First-principles data

[r2SCAN+rVV10] CuInSnSe4 (Imma): gap slope with pressure = 31.0 meV/GPa, theoretical gap slope with log volume = -2.12 eV, theoretical least direct gap slope with log volume = -2.64 eV, hydrostatic bulk modulus = 68.5 GPa
[r2SCAN+rVV10] SrPb3Sn2Se6 (C2/m): mean Bader basin volume (Sr) = 19.1 Å³, mean Bader basin volume (Pb) = 25.8 Å³, mean Bader basin volume (Sn) = 24.0 Å³, mean Bader basin volume (Se) = 33.0 Å³